Computed values

* trigonal HfNbS₆Sn (P312): r2SCAN+rVV10 density of states within about 0.2 eV of the Fermi level 0.239 states/eV per atom
* NbRhCo4 (F-43m): HSE06 hybrid DFT density of states within about 0.4 eV of the Fermi level 0.573 states/eV per atom, spin polarisation near the Fermi level -64.06 %, largest spin moment on one atom 2.153 μB
* orthorhombic Cr₃PtZr₈ (C222): MACE-MPA-0 (machine-learned potential) volume 20 Å³/atom
* trigonal MgO₄V₂ (P3m1), point defect Mn_{V} (site 6 of 6), 1 out of 12: MS0 density of states within about 0.4 eV of the Fermi level 0.375 states/eV per atom, spin polarisation near the Fermi level 99.98 %, net spin moment of the cell 26 μB, largest spin moment on one atom 4.426 μB